First-principles data

Task: estimate the r2SCAN+rVV10 result for the reaction O-H* + O-B(OH)2* → (O)2B(OH)* + H2O (condensation; following O-H* + BCl3 → O-BCl2* + HCl and then O-BCl2* + H2O → O-BCl(OH)* + HCl and then O-BCl(OH)* + H2O → O-B(OH)2* + HCl; the grafted B is bonded to one O of the surface) on a-SiO$_2$ with 4.1 OH/nm² (surface cell area 1.45 nm²) (remark: one patch of a glass that a learned potential made).
Answer: zero-point energy difference between transition state and initial state -0.10 eV and zero-point vibrational contribution to the energy of reaction to the separated products -0.10 eV